We ran DFT-HSE06 on Co1 Sn1 (P21/c, #14) (remark: doubtful: the average over energy may be far from the value at the Fermi level itself, and can even change the other way) and found that its mean density of states in a window of roughly ±0.4 eV centred on E_F is 0.237 states/eV per atom. When Cd1 F6 Li1 Rb2 (Fm-3m, #225) is calculated with DFT (LDA), the mean density of states in a window of roughly ±0.2 eV centred on E_F is 0.681 states/eV per atom. When C3H5N3O8 (Cmc21, #36) (biaxial ε_∥ = -0.5%, (001) plane) is calculated with r2SCAN+D3(BJ) (remark: doubtful), the CBM effective mass is 6.59 m0. When Nb3Ir (Pm-3n) (+2.4% biaxial strain in the (111) plane, other dimensions held) is calculated with MACE-MPA-0 (machine-learned potential), the strain energy per atom is 26.79 meV/atom and the direction-averaged in-plane stress σ_ip (positive for tension) is 9.830 GPa. When Cr7 Si1 (Pm-3, #200) is calculated with DFT-PBEsol, the mean density of states in a window of roughly ±0.2 eV centred on E_F is 0.926 states/eV per atom. We ran PET-OMat-S (machine-learned potential) on Au4 Li1 Sn1 (F-43m, #216) and found that its volume is 20.3 Å³/atom. When C2H4N2Se2 (P21/c, #14) (external pressure of 1 GPa) is calculated with r2SCAN+D3(BJ), the volume is 12.5 Å³/atom. We ran HSE06+BSE on C7H9NO2Se (P1, #1) and found that its E_b (lowest direct exciton) is 1.682 eV, its lowest optically allowed excitonic transition energy is 4.119 eV and its real part of the complex refractive index at 589 nm with excitonic effects is 1.858. We ran MS-PBEl on Cr4InTe8 (F-43m) (spins parallel) and found that its volume is 29.3 Å³/atom. We ran rev-vdW-DF2 on Sn3Zr2SSe9 (P3m1) (+1.5% uniaxial strain along [11-20]) and found that its theoretical direct band gap is 0.698 eV. We ran HSE06+D3(BJ) on SbSe (Imm2) (-4.5% biaxial strain in the (010) plane) and found that its theoretical band gap is 0.00 eV. We ran SCAN on Hf1 Si2 Zr1 (P4/mmm, #123) (+3% axial strain in the [100] direction) and found that its mean density of states in a window of roughly ±0.2 eV centred on E_F is 0.202 states/eV per atom, its avg. Fermi velocity v_F is 4.233 10⁵ m/s, its strain energy per atom is 4.101 meV/atom and its longitudinal stress in uniaxial tension (+) or compression (−) is 2.475 GPa.